Computed values

- AuNa<sub>2</sub>P (Cmcm), +1% uniaxial strain along [001], other dimensions held: RPBE calculated band-gap energy 0.42 eV
- AlAsGaN (Pmm2), -2% uniaxial strain along [001]: DFT (PBEsol) mean atomic volume 15.9 Å³/atom